formula, case, method, remark, indium-115 quadrupolar coupling C_Q [MHz], EFG asymmetry parameter η
amorphous form of InGaZnO4, "In atom (with a share of the trapped electrons; neighbours O at 2.12, 2.14 and 2.17 Å; nearest metal Zn at 2.62 Å; 2.55 Å from the defect) at interstitial H (charge -1; as a hydroxyl; nearest metals In at 2.6 Å, Zn at 2.6 Å, Ga at 2.7 Å, Ga at 2.8 Å and In at 3.0 Å)", HSE06 on r2SCAN geometries, "such values missed their lab check, which had only other elements; a learned potential made the glass; metals trap two of the electrons, and in HSE06 such forms are almost never as stable as charge +1; includes a lasting rearrangement of the glass", -389, 0.43